NbO₁₂P₂SSc [Cc]; DFT (r2SCAN); average Bader charge of Sc: 2.25 e; average Bader charge of Nb: 3.00 e; average Bader charge of P: 3.91 e; average Bader charge of S: 4.17 e; average Bader charge of O: -1.44 e